Calculated properties

At the DFT-LDA level, InGa7Te3Se5 (P3m1) (+2.25% shear strain between [11-20] and [0001]) shows a total energy per atom referenced to zero strain of 0.319 meV/atom and a shearing stress (τ) of 0.178 GPa.
At the GFN1-xTB (tight binding) level, willemite-II silicon nitride ((110) in-plane biaxial strain of -4.5%) shows a total energy per atom referenced to zero strain of 56.97 meV/atom and an average in-plane stress (tensile positive) of -20.26 GPa.
At the DFT (PBEsol) level, Au$_{2}$PbP$_{2}$ (Cmcm, No. 63) (under biaxial strain of +1.5% in the (001) plane, other dimensions fixed) (remark: doubtful) shows a total energy per atom referenced to zero strain of 5.879 meV/atom.
At the MACE-MPA-0 (machine-learned potential) level, SnSi$_{7}$ (P3m1, No. 156) (uniaxial [0001] strain of +3.6%) shows a total energy per atom referenced to zero strain of 12.82 meV/atom and a tension-positive uniaxial stress of 4.998 GPa.
According to DFT (PBE), Y$_{2}$Sc$_{2}$Al$_{3}$N$_{7}$ (R-3m, No. 166) ((0001) in-plane biaxial strain of +2.4%) has a total energy per atom referenced to zero strain of 16.98 meV/atom and an average in-plane stress (tensile positive) of 9.953 GPa.
According to DFT (PBE), InY$_{2}$AlN$_{4}$ (P-4m2, No. 115) (uniaxial [100] strain of +1%) has a total energy per atom referenced to zero strain of 0.440 meV/atom and a tension-positive uniaxial stress of 0.958 GPa.
At the PET-OMat-S (machine-learned potential) level, CaZnO2 (P3m1) (+1% biaxial strain in the (0001) plane) shows a total energy per atom referenced to zero strain of 1.984 meV/atom and an average in-plane stress (tensile positive) of 2.584 GPa.
According to GFN1-xTB (tight binding), a 2D sheet of PtZrTiS$_{6}$ (in-plane strain: +3%, biaxial) has a total energy per atom referenced to zero strain of 12.69 meV/atom and an average in-plane stress (tensile positive) of 1.776 N/m.